ordered Ge0.75Si0.25O2 (space group C2), neutral missing germanium atom (v_Ge) (site 2 of 2), 24 atoms per supercell
functional: HSE06@PBE
remark: doubtful
calculated width of the largest electronic gap close to EF: 2.396 eV